Calculated properties

r2SCAN predicts that Ba2Pd3Ga2 (C2/m) has a wavelength of the dip in R(λ) of 480 nm and a reflectance at the dip of 41 %.
r2SCAN+U+rVV10 gives triclinic ZnMnIn2Br6 (P1) a net magnetization of 0.0 μB per atom.
r2SCAN gives NaAg(NO2)2 (Fdd2) an average atomic basin volume of sodium from Bader analysis of 8.6 Å³, an average atomic basin volume of silver from Bader analysis of 20.9 Å³, an average atomic basin volume of nitrogen from Bader analysis of 10.3 Å³ and an average atomic basin volume of oxygen from Bader analysis of 14.9 Å³.
r2SCAN+rVV10 predicts that C16H10F10KNO (P-1) has a closest C–H contact distance of 1.09 Å, a closest C–F contact distance of 1.33 Å, a closest C–N contact distance of 1.36 Å, a closest C–O contact distance of 1.43 Å and a closest K–O contact distance of 2.64 Å.
r2SCAN+rVV10 predicts that triclinic TlPuGeS4 (P-1) has an average partial charge on thallium by Bader partitioning of 0.70 e, an average partial charge on plutonium by Bader partitioning of 1.86 e, an average partial charge on germanium by Bader partitioning of 1.38 e and an average partial charge on sulfur by Bader partitioning of -0.98 e.
r2SCAN predicts that Pd9AuZn2 (P4/mmm) has a stiffness coefficient c11 of 203 GPa, a stiffness coefficient c12 of 155 GPa, a stiffness coefficient c13 of 160 GPa, a stiffness coefficient c33 of 201 GPa, a stiffness coefficient c44 of 69.9 GPa and a stiffness coefficient c66 of 60.6 GPa.
r2SCAN gives orthorhombic Ca6Zn2In (Immm) a formation energy per atom of -0.3 eV/atom.
r2SCAN+U gives CrZrTiO6 (P42nm) an average atomic basin volume of chromium from Bader analysis of 6.9 Å³, an average atomic basin volume of zirconium from Bader analysis of 9.9 Å³, an average atomic basin volume of titanium from Bader analysis of 6.9 Å³ and an average atomic basin volume of oxygen from Bader analysis of 12.4 Å³.
r2SCAN+rVV10 shifted to the HSE06 gap gives Ba2ZnSbAs (P21/m) a calculated energy difference ΔE (absorption onset minus band gap) of 0.50 eV, a direct absorption onset at α = 10 μm⁻¹ of 1.69 eV, an absorption coefficient at 589 nm from direct transitions of 26 per μm and a theoretical maximum power conversion efficiency of a 0.5 μm thick solar cell from direct absorption of 18.4 %.
r2SCAN gives monoclinic Mn2Pd3Au4 (C2/m) a formation energy per atom of -0.3 eV/atom.
r2SCAN gives orthorhombic Zr2Pt (Pnma) an ε_2^inter(0.5 eV) of 59, an ε_2^inter(0.75 eV) of 45, an ε_2^inter(1 eV) of 37, an ε_2^inter(1.25 eV) of 32, an ε_2^inter(1.5 eV) of 26 and an ε_2^inter(2 eV) of 20.
r2SCAN+rVV10 predicts that tetragonal Ba4Ga2Te2S5 (P4/mbm) has an electron effective mass m* of 0.94 m0.
r2SCAN predicts that orthorhombic Ca3Ni2Si7 (Cmmm) has a R(450 nm) of 53 %, a R(550 nm) of 49 %, a R(633 nm) of 56 % and a R(650 nm) of 57 %.
r2SCAN+rVV10 gives orthorhombic K2AgPbCl5 (Cmc21) a formation energy per atom of -1.6 eV/atom.
r2SCAN+rVV10 gives triclinic C17H12ClNO5 (P-1) an electron occupation of the 2p subshell per nitrogen atom of 3.2, a DOS-weighted average of E − E_VBM over occupied N 2p states of -6.04 eV, an electron occupation of the 3p subshell per chlorine atom of 5.1 and a DOS-weighted average of E − E_VBM over occupied Cl 3p states of -3.10 eV.
r2SCAN gives monoclinic KSmP2S6 (P21) a modulus of elasticity in shear of 12.7 GPa, an E of 31.9 GPa, a lateral contraction ratio ν of 0.25, a D_calc of 3.01 g/cc, a bulk modulus of elasticity of 19.8 GPa and an elastic anisotropy index Aᵁ of 1.2.
r2SCAN gives ScPd5Cu2 (Pbam) a closest Sc–Pd contact distance of 2.65 Å and a closest Pd–Cu contact distance of 2.66 Å.
r2SCAN + SOC predicts that monoclinic SnIrTe (P21/c) has a r2SCAN band gap with spin-orbit coupling of 0.61 eV.
r2SCAN gives monoclinic MgTa2(P2O7)3 (P21/c) a bulk modulus B_0 of 38 GPa.
r2SCAN gives orthorhombic BaAg2Al5 (Immm) an orbital-resolved DOS at E_F for Ba 5d (eV⁻¹ per Ba atom) of 0.35, an orbital-resolved DOS at E_F for Ag 4d (eV⁻¹ per Ag atom) of 0.061 and an orbital-resolved DOS at E_F for Al 3p (eV⁻¹ per Al atom) of 0.28.
r2SCAN predicts that monoclinic PtSb (P21/m) has an energy width ΔE of the hyperbolic window of 0.00 eV and an interband ε_2 averaged over 800–2500 nm of 32.
r2SCAN+rVV10 predicts that orthorhombic AuCl5 (Cmcm) has an electron density-of-states effective mass of 1.6 m0, a CB effective density of states at 300 K of 4.9e+19 cm⁻³, an E_CB2 − E_CB1 of 0.29 eV, an effective mass of a hole (m*_h) of 2.1 m0, a density-of-states mass m_d* for holes of 3.4 m0 and a valence band effective density of states N_v at 300 K of 1.6e+20 cm⁻³.
r2SCAN gives Ru4PdGa5 (P4/mmm) a ħω_p of 5.62 eV, an rms Fermi velocity ⟨v_F²⟩^(1/2) of 5.09 ×10⁵ m/s, an electrical resistivity times electron MFP of 9.78 ×10⁻¹⁶ Ω m², an ω_p,min of 4.04 eV, a largest principal plasma frequency of 6.27 eV and a ρλ product along the best axis of 7.66 ×10⁻¹⁶ Ω m².
r2SCAN predicts that hexagonal K3YSi2O7 (P63/mmc) has an electron occupation of the 3p subshell per potassium atom of 6.0, a DOS-weighted average of E − E_VBM over occupied K 3p states of -12.02 eV, an electron occupation of the 4d subshell per yttrium atom of 1.2, a DOS-weighted average of E − E_VBM over occupied Y 4d states of -2.71 eV, an electron occupation of the 3p subshell per silicon atom of 0.9 and a DOS-weighted average of E − E_VBM over occupied Si 3p states of -3.70 eV.